[PBEsol (partly with r²SCAN force constants) + T-matrix and Boltzmann transport] ZnTe (zinc telluride), tellurium monovacancy (V_Te), 1E20 defects/cc, defect charge +2, free-carrier scattering off (remark: the same calculation in r2SCAN missed its lab check on dopants that give free carriers; the defect's scattering is probably a little low; a lower structure may have been missed; this charge state may not be the stable one): reduction of the lattice thermal conductivity at 300 K = 70 %, added thermal resistivity at 300 K = 110 m K/kW